DFT results

## Mg6SnSiNF (#216), under uniaxial strain of -0.8% in the [111] direction
hybrid DFT (HSE06) results
energy relative to the unstrained cell: 0.377 meV/atom
uniaxial stress, positive in tension: -0.934 GPa

## 1T-PtS2, strained +6.75% in shear between [11-20] and [0001]
SevenNet-0+D3(BJ) (machine-learned potential) results
energy relative to the unstrained cell: 1.851 meV/atom
shear stress: 0.577 GPa

## MgZn4Se4Te (#44), -1.2% equibiaxial strain in (001)
PET-MAD-S 1.6+D3(BJ) (machine-learned potential) results
energy relative to the unstrained cell: 1.536 meV/atom
mean in-plane stress, positive in tension: -0.865 GPa

## CaLaPt2Ni6B2 (#191), -1% equibiaxial strain in (0001)
PET-OMat-S (machine-learned potential) results
energy relative to the unstrained cell: 2.289 meV/atom
mean in-plane stress, positive in tension: -2.666 GPa

## Sn3Ge3Se5Te (#99), +0.8% equibiaxial strain in (001)
SOGGA11 results
energy relative to the unstrained cell: 1.568 meV/atom
mean in-plane stress, positive in tension: 1.567 GPa

## V2AlC MAX phase, (11-20) biaxial strain, ε∥ = -2.4%, ε⊥ = 0
PET-MAD-S 1.6 (machine-learned potential) results
energy relative to the unstrained cell: 18.32 meV/atom
mean in-plane stress, positive in tension: -10.91 GPa

## Co4FePtNi12 (#2), under uniaxial strain of +2% in the [100] direction, other dimensions fixed
EAM (force field) results
energy relative to the unstrained cell: 4.046 meV/atom
uniaxial stress, positive in tension: 5.672 GPa

## RbGaHf2O6 (P4/mmm), +3% biaxial strain in the (110) plane
DFT (r2SCAN) results
remark: doubtful: two programs disagree under PBEsol
energy relative to the unstrained cell: 24.51 meV/atom